Simulation summary

* Fe2PtNi (I-4m2), (100) surface, 7.3 Å film: GGA-PBEsol work function Φ 4.75 eV
* ScZrS (P4/nmm), (100) surface, 5.4 Å film: r2SCAN+SOC density of states within about 0.2 eV of the Fermi energy 0.745 states/eV per atom
* monoclinic AlGaIn4N3As3 (Cm, #8): HSE (remark: doubtful: it includes the strain energy of another functional's geometry) ΔE_f -0.08 eV per atom
* tetragonal PdPt3Ba2Ge4 (P-4m2, #115), neutral Ba vacancy defect (Vac_Ba), 30-atom cell, from the pure elements: HSE (remark: doubtful: it includes the strain energy of another functional's geometry) defect formation energy 3.68 eV
* monoclinic CdCu2GeS3Se (Cm, #8), (010) surface, 7.8 Å film: HSE CBM depth below vacuum 4.05 eV
* Ta4Al3 (P6/mmm): HSE density of states within about 0.4 eV of the Fermi energy 0.589 states/eV per atom
* monoclinic Pb5Sn3Ca4Eu2 (C2, #5): GGA-PBEsol atomic volume 31.1 Å³/atom
* Ca2YAg (P4mm), (110) surface, 10.3 Å film: optB88-vdW density of states within about 0.2 eV of the Fermi energy 1.207 states/eV per atom
* monoclinic ZrGe2N4 (Cc, #9), Sn substituting for Zr (Sn_Zr), 1 in 4: GGA-PBEsol theoretical maximum gap around the Fermi energy 1.238 eV, theoretical energy of the lowest unoccupied state relative to the highest occupied state 1.238 eV
* cubic Co2LiO4 (Fd-3m, #227), neutral O vacancy defect (Vac_O), 28-atom cell: HSE M_tot per cell 2 μ_B, max. atomic spin moment m_s 1.623 μ_B
* KNaLiRhH6 (F-43m): HSE ΔE_f -0.41 eV per atom
* orthorhombic GaIn3AlPt (I212121, #24): r²SCAN bulk modulus B_0 75 GPa